DFT results

Crystal & Space group & Functional & m$_e$* at 3° from the ab-plane normal [m0] & Electron effective mass along [010] [m0] & m$_e$* at 3° from a [m0] \\
\hline
K$_2$BiHgO$_4$ & C2 & DFT-r2SCAN & 0.67 & 1.5 & 2.2 \\